DFT results

We ran DD-PBE0 on HSE06 geometries on a Sr-for-Al substitution in wurtzite AlN [No. 186] (charge +2, spin 3/2, about Cs symmetry, nucleus: Al with 4 N at 1.84 to 1.91 Å, 1.91 Å from the atom with the most spin, mean of 4 alike) (remark: the ground state is unsure) and found that its net spin on the atom (in its Voronoi cell) is -0.005 electrons.
We ran HSE06 on an Au-for-Si substitution in zinc-blende Si0.5Ge0.5 (an ordered alloy, charge +1, spin 1, about C1 symmetry, nucleus: Ge with 3 Si at 2.39 to 2.40 Å and 1 Au at 2.50 Å, 2.5 Å from the atom with the most spin) (remark: the ground state is unsure) and found that its net spin on the atom (in its Voronoi cell) is 0.260 electrons, its net s spin on the atom (in its PAW sphere) is 0.014 electrons, its net p spin on the atom (in its PAW sphere) is 0.137 electrons and its net d spin on the atom (in its PAW sphere) is 0.003 electrons.